Calculated properties

1. Cd3Hg2Zn3S8 (cadmium mercury zinc sulfide) [P3m1, no. 156], at 3 GPa: PET-MAD-S 1.6+D3(BJ) (machine-learned potential) atomic volume 22.0 A^3/atom